Calculated properties

| compound | functional | remark | activation energy relative to the separately adsorbed reactants [eV] |
|---|---|---|---|
| surface reaction Si2H6* + F* → SiH3SiH2* + HF* on an Mo/Si-terminated tetragonal MoSi2(110) slab | r2SCAN+rVV10//rev-vdW-DF2 | the same calculation in rev-vdW-DF2 missed its lab check; an adsorbate has partly split | 1.09 |